With DFT-r2SCAN, we obtain for CsHgLiTe₂ in I-4m2, tetragonal a lattice constant a of 4.664 Å and a c-axis lattice parameter of 15.79 Å. With DFT-HSE06, we obtain for a neutral vacancy on the ruthenium sublattice in FeP₄Ru in P2/m, monoclinic (24-atom host supercell, chemical potentials taken from the elemental phases) (remark: doubtful: it includes the strain energy of another functional's geometry) an E_f of 5.29 eV. Calculations on a neutral vacancy on the yttrium sublattice (5-fold site) in NS₃Se₃Y₈ in R-3m, rhombohedral (30-atom host supercell, chemical potentials taken from the elemental phases) with DFT-r2SCAN yield an E_f of 1.65 eV. Calculations on indium replacing molybdenum in Al₅Mo in R-3c, rhombohedral (substitution level 1/8) with rev-vdW-DF2 (remark: doubtful: it includes the strain energy of another functional's geometry) yield an energy of substitution of 3.67 eV. Calculations on tellurium replacing arsenic (next to 4 In) in ordered In₀.₆Ga₀.₄As₀.₄Sb₀.₆ in R3m, rhombohedral (substitution level 1/8) with mBEEF (remark: doubtful: it includes the strain energy of another functional's geometry) yield an energy of substitution of 0.29 eV. Calculations on yttrium replacing hafnium (3-fold site) in AsBiHf₄P₂ in P-6m2, hexagonal (substitution level 1/16) with DFT-r2SCAN yield a density of states N(E) averaged over approximately EF ± 0.4 eV of 0.320 states/eV per atom. With DFT-PBEsol, we obtain for Co₄Mg₆Sc₃Y in Cm, monoclinic an E_f of -0.15 eV atom⁻¹. Calculations on a neutral vacancy on the fluorine sublattice (3-fold site) in AgF₈GaNi₂ in Cmmm, orthorhombic (periodic cell with 24 atoms) with DFT-r2SCAN yield a mean outward NN displacement Δr around the defect of 0.084 Å and a maximum host-atom displacement Δr_max of 0.211 Å. Calculations on gallium replacing arsenic in AsHfRh in Pnma, orthorhombic (substitution level 1/8) with PET-OMat-S (machine-learned potential) yield an energy of substitution of 0.35 eV. Calculations on a (001) surface slab of SiWZr (roughly 8 angstroms thick, using the ordered phase's crystallographic axes, outermost zirconium atoms replaced by tantalum) with MS1 yield a vacuum work function of 4.68 eV. With PET-OMAD-S (machine-learned potential), we obtain for Ca₄GeTe₅ in I4, tetragonal an average volume per atom of 30.4 Å³ per atom. Calculations on InIr₄O₁₄Y₃ in R-3m, rhombohedral with DFT-r2SCAN yield a transverse acoustic velocity vT in polycrystalline form of 3.259 km s⁻¹ and a ΘD (elastic) of 477.3 K.